Computed values

When hexagonal Zr₅CoSb₃ (space group No. 193) is calculated with TM, the density of states within about 0.4 eV of the Fermi energy is 0.712 states/eV per atom.
When a manganese atom occupying a nickel lattice site (Mn_Ni) (5-fold site) in orthorhombic La₂Ni₃ZnSi₄ (space group No. 21) (substitution level 1/9) is calculated with PBEsol, the substitutional energy is 1.4 eV.
When a (110)-oriented surface of cubic Rb₂KRhF₆ (space group No. 225) (12.6 Å thick film) is calculated with HSE06, the calculated min. direct gap is 4.361 eV.
We ran HSE06 on neutral antisite tellurium on the bromine sublattice (Te_Br) in tetragonal Tl₅Te₂Br (space group No. 140) (32-atom supercell, referenced to the pure elements) (remark: doubtful: it includes the strain energy of another functional's geometry) and found that its formation enthalpy is 1.5 eV.
When a neutral vacancy on the calcium sublattice (V_Ca) (10-fold site) in triclinic Ca₄Cu (space group No. 2) (supercell size: 30 atoms) is calculated with PBEsol, the density of states within about 0.4 eV of the Fermi energy is 0.995 states/eV per atom.
When a neutral vacancy on the phosphorus sublattice (V_P) (site 1 of 2) in orthorhombic ordered Sn₀.₅Ge₀.₅InP₂ (space group No. 42) (supercell size: 32 atoms) is calculated with HISS, the density of states within about 0.4 eV of the Fermi energy is 0.102 states/eV per atom.
When a (110)-oriented surface of orthorhombic TlPbBr₃ (space group No. 63) (12.4 Å thick film) is calculated with HSE06, the ionization potential is 6.8 eV.
When a neutral vacancy on the radium sublattice (V_Ra) in cubic NaRaIrH₆ (space group No. 216) (36-atom supercell, referenced to the pure elements) is calculated with HSE06 (remark: doubtful: it includes the strain energy of another functional's geometry), the formation enthalpy is 8.8 eV.